Task: estimate the r2SCAN meta-GGA result for Mn11Pd21 (P4/mmm, No. 123).
Answer: bulk modulus 152 GPa

Task: estimate the r²SCAN+rVV10 result for Cs8CrAs14O4 (C2).
Answer: bulk modulus 12 GPa

Q: What does r²SCAN+rVV10 give for AgCu2SbS4 (I-42m)?
A: The bulk modulus is 73 GPa.

Task: estimate the r2SCAN meta-GGA result for Cd6BeCoCr16S32 (R3m).
Answer: bulk modulus 91 GPa